First-principles data

At the r²SCAN level, Sc2YAlN4 (P3m1, no. 156) shows an ε(0) of 14.